compound, case, functional, result
[MoO₂(C₄H₃O₅)(OH)]²⁻ anion in water, "distorted octahedral, singlet, ligand bound by 1 alcohol O and 2 carboxyl O; ligand, in any protonation state: L-malate", ωB97M-V/SMD//B3LYP-D4 with no outer waters, Wiberg bond order from Mo to the ligand's alcohol O 0.71; lowest Wiberg bond order from Mo to the ligand's carboxyl O 0.23; highest Wiberg bond order from Mo to the ligand's carboxyl O 0.25; lowest Wiberg bond order from Mo to oxo 1.63; highest Wiberg bond order from Mo to oxo 1.65; Wiberg bond order from Mo to hydroxide 0.73
[MoO₂(C₃H₄O₃)(OH)(H₂O)]− in water, "distorted octahedral, singlet, ligand bound by 1 alcohol O and 1 carboxyl O; ligand, in any protonation state: L-lactate", ωB97M-V/SMD//B3LYP-D4 with no outer waters, Wiberg bond order from Mo to the ligand's alcohol O 0.73; Wiberg bond order from Mo to the ligand's carboxyl O 0.31; Wiberg bond order from Mo to oxo 1.65; Wiberg bond order from Mo to hydroxide 0.73; Wiberg bond order from Mo to water 0.12